| crystal | symmetry | functional | result |
|---|---|---|---|
| Cs₂Pt₃Po₄ | Fmmm | r²SCAN+rVV10 | minimum Pt–Po interatomic distance 2.71 Å; distance between nearest cesium atoms 3.77 Å |
| Mn3Ti5O16 | Cm | r²SCAN+U | minimum Mn–O interatomic distance 1.87 Å; minimum Ti–O interatomic distance 1.89 Å |
| Ba8Au2In3 | Cmmm | DFT (r2SCAN) | distance between nearest indium atoms 3.06 Å; minimum Ba–Au interatomic distance 3.35 Å; minimum Ba–In interatomic distance 3.49 Å |
| MgIn2Ga4 | Cmmm | DFT (r2SCAN) | distance between nearest gallium atoms 2.86 Å; minimum Mg–Ga interatomic distance 2.88 Å; minimum In–Ga interatomic distance 3.06 Å |
| CaCu₄Ga₆ | P6̄m2 | DFT (r2SCAN) | minimum Cu–Ga interatomic distance 2.47 Å; minimum Ca–Ga interatomic distance 3.15 Å |
| LaSc₂Se₄ | Cmcm | DFT (r2SCAN) | minimum Sc–Se interatomic distance 2.68 Å; minimum La–Se interatomic distance 2.99 Å |
| C₉H₆F₃NOS | P2₁ | r²SCAN+rVV10 | minimum H–O interatomic distance 1.00 Å; minimum C–H interatomic distance 1.08 Å; minimum C–N interatomic distance 1.30 Å; minimum C–F interatomic distance 1.34 Å; distance between nearest carbon atoms 1.39 Å; minimum C–S interatomic distance 1.73 Å |
| La₂NiSn | Pnma | DFT (r2SCAN) | distance between nearest nickel atoms 2.63 Å; minimum La–Ni interatomic distance 2.70 Å; minimum Ni–Sn interatomic distance 2.74 Å |
| Cu₃TcCl₈ | C2 | DFT (r2SCAN) | minimum Cu–Cl interatomic distance 2.26 Å; minimum Tc–Cl interatomic distance 2.29 Å |
| PbBi2O4 | C2/m | r²SCAN+rVV10 | minimum Bi–O interatomic distance 2.04 Å; minimum Pb–O interatomic distance 2.36 Å |
| SrPb₂NpO₈ | Cmmm | DFT (r2SCAN) | minimum Np–O interatomic distance 1.98 Å; minimum Pb–O interatomic distance 2.17 Å; minimum Sr–O interatomic distance 2.39 Å |
| TiRh₄Ga₃ | P4/mmm | DFT (r2SCAN) | minimum Rh–Ga interatomic distance 2.60 Å; minimum Ti–Rh interatomic distance 2.63 Å |